DFT results

| crystal | case | theory | remark | migration energy barrier to a distance of 10 Å, referenced to the lowest site [eV] |
|---|---|---|---|---|
| interstitial Ti in Si-rich a-SiN:H (13 at.% H) | charge state q = +1, arithmetic mean over cells | r²SCAN | not checked against measurements; the glass is a bond-switching model | 3.06 |